Simulation summary

The (010) surface of AlBN2 (Cm) (6.7 Å film) was studied in LDA, where its theoretical direct gap Eg,dir equals 2.069 eV.